Simulation summary

compound & system & functional & remark & result \\
\hline
O vacancy near the amorphous HfO$_2$/amorphous InGaZn$_4$O$_7$ interface & 6.7 Å into the amorphous InGaZn4O7 from interface 1 & r2SCAN & one site in one model; a metastable level in HSE06; the glass itself may hold the carrier; the same calculation in HSE06 missed its lab check & E$_t$ − E$_v$ (+1/0), a-InGaZn$_4$O$_7$ 0.81 eV \\
an O vacancy with added N near the interface of amorphous Al2O3 on amorphous InGaZn4O7 & 0.4 Å into the amorphous Al2O3 from interface 2 & HISS & one site in one model; the same calculation in HSE06 missed its lab check & E$_t$ − E$_v$ (+1/-1), a-InGaZn$_4$O$_7$ 2.04 eV \\